Calculated properties

[PET-OMAD-S (machine-learned potential)] In2Ga3P4As (space group Cm), neutral Ga vacancy (site 2 of 3), 30-atom cell, from the pure elements: E_f = 4.2 eV
[DFT-PBEsol] cubic cadmium zinc selenide Cd3ZnSe4 (space group P-43m), In replacing Zn, 1 out of 4: substitution energy = 0.9 eV
[DFT-PBEsol] cubic indium gallium arsenide InGa3As4 (space group Pm-3m) (remark: doubtful: the cell and its end members may not have kept one structure): mixing enthalpy with respect to Fm-3m InAs and Fm-3m GaAs = 32.92 meV/atom
[DFT-r2SCAN] tetragonal Nb-W-Mo compound Nb5W4Mo (space group P4/mmm), (101)-oriented surface, slab thickness = 6.3 Å: work function = 3.9 eV
[DFT-HSE06] monoclinic chromium palladium oxide CrPd2O6 (space group C2/m), two-dimensional crystal, 2L: max. atomic spin moment ms = 1.846 μB
[MS2] tetragonal radium magnesium fluoride Ra2MgF6 (space group I4/mmm), neutral Ra-site vacancy, 45 atoms per supercell: net spin magnetic moment per cell = 2 μB, max. atomic spin moment ms = 0.297 μB
[WC] orthorhombic Fe-Pd compound Fe3Pd5 (space group Cmmm): total magnetic moment per atom = 1.4 μB per atom
[DFT-HSE06] monoclinic strontium calcium lead selenide Sr2CaPbSe4 (space group P2/m), Al replacing Pb, 1 out of 4 (remark: doubtful: a hybrid seldom loses a moment, so this one has probably kept a false state from its start): calculated largest spacing between adjacent energy levels near the Fermi level = 1.778 eV, calculated energy of the lowest unoccupied state relative to the highest occupied state = 0.000 eV, net spin magnetic moment per cell = 0.000 μB, max. atomic spin moment ms = 0.000 μB